Simulation summary

When Sn4GeSe5 in I4 is calculated with SOGGA11 (remark: doubtful: the gap is so narrow that the bands may be inverted), the hole effective mass (harmonic mean over directions) is 0.110 m_e. We ran GGA-PBEsol on TaNb2Bi3 in I4_1md, tetragonal and found that its compression modulus is 123 GPa. When Nb2RuNi in P4/mmm, tetragonal (same cell size and shape as W2RuNi) is calculated with PBEsol+DMFT, the largest lasting magnetic moment of any d shell in the paramagnetic regime is 0.070 μB, the max. d-shell μ_inst is 1.721 μB and the quasiparticle mass enhancement factor m*/mb is 1.183. When Na2PtIBr5 in P1, triclinic is calculated with HSE06+D3(BJ), the me* is 1.19 m_e. When LaAgGa2Al in I-4m2, tetragonal is calculated with TM, the average volume per atom is 20.0 A^3/atom. When Y3AuCu2 in P4/mmm is calculated with HSE06 hybrid DFT, the compression modulus is 73 GPa. We ran rVV10 on Hf2VS3Se3 in P3m1, trigonal (same cell size and shape as Hf2SnS3Se3) and found that its density of states N(E) averaged over approximately EF ± 0.2 eV is 0.483 states/eV per atom, its spin polarisation of the electronic states near the Fermi level is 85.40 % and its largest on-site spin moment is 1.367 μB. When CsK2Ac3Te6 in C2/m, monoclinic is calculated with PET-MAD-S 1.6 (machine-learned potential), the Hill-averaged shear modulus GH is 15.68 GPa, the Hill-averaged Young's modulus is 38.84 GPa, the highest Γ-point phonon frequency of the simulation cell is 116.1 1/cm, the formation energy referenced to the R-3m phases of CsAcTe2 and KAcTe2 is 10.73 meV/atom, the polycrystalline Poisson's ratio ν (Hill average) is 0.239 and the longitudinal acoustic velocity (polycrystalline average) is 2.910 km/s. When CrSi in P213 is calculated with DFT-LDA, the density of states N(E) averaged over approximately EF ± 0.2 eV is 1.029 states/eV per atom. When ordered Sc0.25Al0.75N in Amm2, orthorhombic is calculated with WC, the computed direct band gap is 3.100 eV. We ran r2SCAN meta-GGA on PtIr2 in P-3m1 and found that its ΘD (elastic) is 369.2 K. When ZnAsSe2S in P-1, triclinic is calculated with HSE06+D3(BJ), the compression modulus is 38 GPa. When ordered Si0.5Ge0.5 in P2_1, monoclinic (-1% uniaxial deformation along [100]) is calculated with r2SCAN meta-GGA, the average volume per atom is 19.4 A^3/atom. When Ru3Al5 in Amm2, orthorhombic is calculated with GGA-PBEsol, the ΘD (elastic) is 489.4 K. When SrAg2PbCl6 in R-3, rhombohedral (-1.5% uniaxial deformation along [1-100]) is calculated with HSE06 hybrid DFT, the computed direct band gap is 4.862 eV, the energy difference ΔE with respect to the unstrained lattice is 0.388 meV/atom and the uniaxial stress σ (positive in tension) is -0.279 GPa. We ran r2SCAN+D3(BJ) on WVS3Se in P3m1, trigonal ((0001)-plane biaxial strain: +1.5%) and found that its lowest optical phonon frequency at Γ (imaginary shown as negative) is 30.20 1/cm.